We ran HSE06 on r²SCAN geometries on an O vacancy holding one H (charge 0; as H on metal; the missing O was bonded to 3 Ga; nearest metals Ga at 1.9 Å, Ga at 1.9 Å, Ga at 2.5 Å, Ga at 3.3 Å and Ga at 3.5 Å) in amorphous In-Ga-O with In:Ga = 1:5 (remark: not checked against measurements; a learned potential made the glass; this form is never the stable one in HSE06) and found that its overall ESR hyperfine broadening from In, Ga and H nuclei (standard deviation σ) is 96.6 mT, its standard deviation of the complete electron paramagnetic resonance line shape from hyperfine coupling to all indium, gallium and hydrogen nuclei but the single largest contributor is 11.5 mT and its spin participation number divided by the number of atoms in the cell (N ≈ 180) is 0.030.
When an O vacancy holding one H (charge 0; as H on metal; the missing O was bonded to 1 Ga and 3 Zn; nearest metals Zn at 1.7 Å, Zn at 2.0 Å, Ga at 2.2 Å, Zn at 2.7 Å and Zn at 3.0 Å) in amorphous Ga-Zn oxide (Ga:Zn = 1:1) is calculated with HSE06 on r²SCAN geometries (remark: not checked against measurements; a learned potential made the glass; it may ionize in a larger cell; this form is never the stable one in HSE06), the overall ESR hyperfine broadening from In, Ga and H nuclei (standard deviation σ) is 5.1 mT, the standard deviation of the complete electron paramagnetic resonance line shape from hyperfine coupling to all indium, gallium and hydrogen nuclei but the single largest contributor is 4.0 mT and the spin participation number divided by the number of atoms in the cell (N ≈ 160) is 0.044.
We ran r²SCAN on an O vacancy holding one H (charge 0; as H on metal; the missing O was bonded to 2 In, 1 Ga and 1 Zn; nearest metals Ga at 1.8 Å, Zn at 2.0 Å, In at 2.3 Å, In at 3.6 Å and In at 3.7 Å) in a-InGaZnO4 (cooling rate 270 K/ps) (remark: not checked against measurements; a learned potential made the glass; this form is never the stable one in HSE06) and found that its overall ESR hyperfine broadening from In, Ga and H nuclei (standard deviation σ) is 634.4 mT, its standard deviation of the complete electron paramagnetic resonance line shape from hyperfine coupling to all indium, gallium and hydrogen nuclei but the single largest contributor is 14.3 mT and its spin participation number divided by the number of atoms in the cell (N ≈ 170) is 0.032.
We ran HSE06 on r²SCAN geometries on an O vacancy holding one H (charge 0; as H on metal; the missing O was bonded to 2 In and 1 Zn; nearest metals In at 1.9 Å, Zn at 2.0 Å, In at 2.5 Å, Ga at 3.3 Å and In at 3.5 Å) in amorphous In-Ga-Zn-O (In:Ga:Zn = 3:1:1) (remark: not checked against measurements; a learned potential made the glass; it may ionize in a larger cell; this form is never the stable one in HSE06) and found that its overall ESR hyperfine broadening from In, Ga and H nuclei (standard deviation σ) is 398.2 mT, its standard deviation of the complete electron paramagnetic resonance line shape from hyperfine coupling to all indium, gallium and hydrogen nuclei but the single largest contributor is 26.7 mT and its spin participation number divided by the number of atoms in the cell (N ≈ 170) is 0.032.
When an O vacancy (charge +1) in amorphous Ga-Zn-O with Ga:Zn = 2:1 is calculated with LAK on r²SCAN geometries (remark: not checked against measurements; a learned potential made the glass; such forms are almost never the stable ones; some sites may ionize in a larger cell), the average overall EPR linewidth (standard deviation) from In, Ga and H hyperfine interactions for 33 sites is 82.5 mT, the square root of the second central moment of the full In, Ga and H EPR hyperfine pattern, minimum over 33 sites is 3.4 mT, the square root of the second central moment of the full In, Ga and H EPR hyperfine pattern, maximum over 33 sites is 137.2 mT and the site-to-site scatter (1σ, 33 sites) in the standard deviation of the entire EPR pattern arising from In, Ga and H hyperfine interactions is 32.0 mT.
We ran LAK on r²SCAN geometries on an O vacancy holding one H (charge 0; as H on metal; the missing O was bonded to 2 In and 2 Zn; nearest metals In at 1.7 Å, In at 2.1 Å, Zn at 2.5 Å, Zn at 2.7 Å and Zn at 2.9 Å) in amorphous In-Ga-Zn-O (In:Ga:Zn = 5:1:6) (remark: not checked against measurements; a learned potential made the glass; it may ionize in a larger cell; this form is never the stable one in HSE06) and found that its overall ESR hyperfine broadening from In, Ga and H nuclei (standard deviation σ) is 466.0 mT, its standard deviation of the complete electron paramagnetic resonance line shape from hyperfine coupling to all indium, gallium and hydrogen nuclei but the single largest contributor is 31.7 mT and its spin participation number divided by the number of atoms in the cell (N ≈ 160) is 0.039.
We ran LAK on r²SCAN geometries on an O vacancy holding one H (charge 0; as H on metal; the missing O was bonded to 4 Zn; nearest metals Zn at 1.9 Å, Zn at 2.1 Å, Zn at 2.1 Å, Zn at 2.7 Å and Zn at 3.3 Å) in amorphous In-Zn oxide (In:Zn = 1:3) (remark: not checked against measurements; a learned potential made the glass; the structure isn't a minimum in HSE06; it may ionize in a larger cell; this form is never the stable one in HSE06) and found that its overall ESR hyperfine broadening from In, Ga and H nuclei (standard deviation σ) is 12.5 mT, its standard deviation of the complete electron paramagnetic resonance line shape from hyperfine coupling to all indium, gallium and hydrogen nuclei but the single largest contributor is 7.7 mT and its spin participation number divided by the number of atoms in the cell (N ≈ 150) is 0.060.
When an O vacancy with one H 3.4 Å away (charge 0; as H on metal; the missing O was bonded to 3 In and 1 Ga; the metals nearest to the vacant site are In at 1.6 Å, Ga at 2.2 Å, In at 2.3 Å, In at 3.3 Å and Ga at 3.6 Å) in amorphous In-Ga-O with In:Ga = 1:1 is calculated with HSE06 on r²SCAN geometries (remark: not checked against measurements; a learned potential made the glass; this form is never the stable one in HSE06), the overall ESR hyperfine broadening from In, Ga and H nuclei (standard deviation σ) is 358.3 mT, the standard deviation of the complete electron paramagnetic resonance line shape from hyperfine coupling to all indium, gallium and hydrogen nuclei but the single largest contributor is 79.9 mT and the spin participation number divided by the number of atoms in the cell (N ≈ 180) is 0.035.
When an O vacancy holding one H (charge 0; as H on metal; the missing O was bonded to 4 In; nearest metals In at 1.8 Å, In at 2.4 Å, In at 2.7 Å, In at 2.7 Å and Zn at 3.4 Å) in amorphous In-Zn-O with In:Zn = 5:1 is calculated with HSE06 on r²SCAN geometries (remark: not checked against measurements; a learned potential made the glass; it may ionize in a larger cell; this form is never the stable one in HSE06), the overall ESR hyperfine broadening from In, Ga and H nuclei (standard deviation σ) is 371.1 mT, the standard deviation of the complete electron paramagnetic resonance line shape from hyperfine coupling to all indium, gallium and hydrogen nuclei but the single largest contributor is 14.3 mT and the spin participation number divided by the number of atoms in the cell (N ≈ 170) is 0.037.
We ran r²SCAN on an O vacancy with one H 2.1 Å away (charge 0; as H on metal; the missing O was bonded to 1 Ga and 3 Zn; the metals nearest to the vacant site are Ga at 1.7 Å, Zn at 2.1 Å, Zn at 2.4 Å, Zn at 2.4 Å and Zn at 3.3 Å) in amorphous Ga-Zn oxide (Ga:Zn = 1:2) (remark: not checked against measurements; a learned potential made the glass; it may ionize in a larger cell; this form is never the stable one in HSE06) and found that its overall ESR hyperfine broadening from In, Ga and H nuclei (standard deviation σ) is 111.9 mT, its standard deviation of the complete electron paramagnetic resonance line shape from hyperfine coupling to all indium, gallium and hydrogen nuclei but the single largest contributor is 5.4 mT and its spin participation number divided by the number of atoms in the cell (N ≈ 160) is 0.038.
When an O vacancy with one H 3.4 Å away (charge 0; as H on metal; the missing O was bonded to 3 In and 1 Zn; the metals nearest to the vacant site are Ga at 1.7 Å, In at 1.8 Å, In at 2.3 Å, Zn at 2.9 Å and In at 3.6 Å) in amorphous In-Ga-Zn-O (In:Ga:Zn = 2:1:1) is calculated with r²SCAN (remark: not checked against measurements; a learned potential made the glass; this form is never the stable one in HSE06), the overall ESR hyperfine broadening from In, Ga and H nuclei (standard deviation σ) is 110.3 mT, the standard deviation of the complete electron paramagnetic resonance line shape from hyperfine coupling to all indium, gallium and hydrogen nuclei but the single largest contributor is 59.1 mT and the spin participation number divided by the number of atoms in the cell (N ≈ 170) is 0.041.
When an O vacancy with one H 3.0 Å away (charge 0; as H on metal; the missing O was bonded to 2 In, 1 Ga and 1 Zn; the metals nearest to the vacant site are In at 1.9 Å, In at 2.0 Å, In at 2.6 Å, In at 2.9 Å and In at 3.4 Å) in amorphous In-Ga-Zn-O (In:Ga:Zn = 2:3:1) is calculated with HSE06 on r²SCAN geometries (remark: not checked against measurements; a learned potential made the glass; the structure isn't a minimum in HSE06; this form is never the stable one in HSE06), the overall ESR hyperfine broadening from In, Ga and H nuclei (standard deviation σ) is 230.2 mT, the standard deviation of the complete electron paramagnetic resonance line shape from hyperfine coupling to all indium, gallium and hydrogen nuclei but the single largest contributor is 98.0 mT and the spin participation number divided by the number of atoms in the cell (N ≈ 170) is 0.048.
When an O vacancy holding one H (charge 0; as H on metal; the missing O was bonded to 2 Ga and 1 Zn; nearest metals Ga at 1.8 Å, Ga at 1.9 Å, Zn at 2.1 Å, Zn at 3.5 Å and In at 3.7 Å) in amorphous In-Ga-Zn oxide (In:Ga:Zn = 1:4:1) is calculated with LAK on r²SCAN geometries (remark: not checked against measurements; a learned potential made the glass; it may ionize in a larger cell; this form is never the stable one in HSE06), the overall ESR hyperfine broadening from In, Ga and H nuclei (standard deviation σ) is 128.0 mT, the standard deviation of the complete electron paramagnetic resonance line shape from hyperfine coupling to all indium, gallium and hydrogen nuclei but the single largest contributor is 53.4 mT and the spin participation number divided by the number of atoms in the cell (N ≈ 170) is 0.033.
We ran r²SCAN on an O vacancy with one H 3.6 Å away (charge 0; as H on metal; the missing O was bonded to 3 In and 1 Ga; the metals nearest to the vacant site are Zn at 1.7 Å, Ga at 1.8 Å, In at 2.5 Å, Zn at 2.9 Å and Zn at 3.5 Å) in amorphous In-Ga-Zn oxide (In:Ga:Zn = 3:1:2) (remark: not checked against measurements; a learned potential made the glass; this form is never the stable one in HSE06) and found that its overall ESR hyperfine broadening from In, Ga and H nuclei (standard deviation σ) is 64.5 mT, its standard deviation of the complete electron paramagnetic resonance line shape from hyperfine coupling to all indium, gallium and hydrogen nuclei but the single largest contributor is 19.6 mT and its spin participation number divided by the number of atoms in the cell (N ≈ 170) is 0.048.
We ran r²SCAN on an O vacancy holding one H (charge 0; as H on metal; the missing O was bonded to 1 Ga and 3 Zn; nearest metals Zn at 1.6 Å, Ga at 1.8 Å, Zn at 2.2 Å, Zn at 2.7 Å and Zn at 3.5 Å) in amorphous In-Ga-Zn-O (In:Ga:Zn = 1:3:6) (remark: not checked against measurements; a learned potential made the glass; this form is never the stable one in HSE06) and found that its overall ESR hyperfine broadening from In, Ga and H nuclei (standard deviation σ) is 62.5 mT, its standard deviation of the complete electron paramagnetic resonance line shape from hyperfine coupling to all indium, gallium and hydrogen nuclei but the single largest contributor is 22.3 mT and its spin participation number divided by the number of atoms in the cell (N ≈ 150) is 0.047.